{"formula": "trigonal TiSnSi2O8", "sg": "P3m1, No. 156", "xc": "MACE-MPA-0 (machine-learned potential)", "remark": "doubtful: the cell and its end members may not have kept one structure", "formation energy referenced to the P3m1 phases of TiSi3O8 and TiSn3O8 [meV per atom]": 14.93}